HSE06 run on BN (F-43m), Be on B's site finished: nearest-neighbor Be-N distance (charge state 0) = 1.63 Å, Be off-site displacement, q = 0 = 0.03 Å, nearest-neighbor Be-N distance (charge state -1) = 1.65 Å, Be off-site displacement, q = -1 = 0.00 Å
r2SCAN run on ScAl7N8 (Cm, no. 8), Be on the Sc site, alloy with ordered site occupancies finished: nearest-neighbor Be-N distance (charge state 0) = 1.72 Å, Be off-site displacement, q = 0 = 0.32 Å